DFT results

r2SCAN gives CoRuBe8AlSi (R3m) a magnetic moment of 0.00 μB/atom.

r²SCAN+rVV10 predicts that SrThAsP (F-43m) has a volume of 28.4 Å³/atom.

r²SCAN+rVV10 gives the (001) surface of DyFS (P4/nmm) (remark: 4f levels left out) an ionization potential of 6.95 eV.

HSE06 gives O3PbTl4 (Cm) a computed least direct gap of 0.73 eV.

r2SCAN gives Ba3BiN6 (Pm-3) a density of 3.74 g/cm³, an energy above competing phases of 195 meV/atom, a cohesive energy of 4.15 eV/atom and a states at Fermi level of 0.60 per eV per atom.

r²SCAN+rVV10 gives As2S3Tm3 (Amm2) a formation energy of -1.92 eV/atom.

r²SCAN+rVV10 predicts that CuIn5K4Se10 (I-4) has a formation energy of -0.93 eV/atom.

r²SCAN+DMFT at 600 K with a fixed double counting predicts that BeFe14NiSi8Ti4V4 (F-43m) (double counting: fixed, bands: r2scan, kelvin: 600) (remark: with mostly assumed scattering) has a paramagnet's electronic thermal conductivity at 600 K by DMFT of 5.0 W/(m K).

HSE06 predicts that Ga3HN3Na (P3m1) has a formation energy of -0.44 eV/atom.

r²SCAN+U gives Cs4RbTl3Ni8Cr12O48 (R3) (temperature: 300) (remark: without scattering by spins) a lattice thermal conductivity in its best direction at 300 K by the Boltzmann equation in r2SCAN+U of 0.69 W/(m K), a mean lattice thermal conductivity with one isotope of each element at 300 K by the Boltzmann equation in r2SCAN+U of 0.68 W/(m K), a lattice thermal conductivity along a at 300 K by the Boltzmann equation in r2SCAN+U of 0.69 W/(m K), a lattice thermal conductivity along b at 300 K by the Boltzmann equation in r2SCAN+U of 0.69 W/(m K) and a lattice thermal conductivity along c at 300 K by the Boltzmann equation in r2SCAN+U of 0.65 W/(m K).

r2SCAN predicts that the (100) surface of Si2Zr3 (P4/mbm) has a work function of 3.63 eV.

PBEsol gives La3SrTe4 (Pm-3m) a formation energy of -1.62 eV/atom.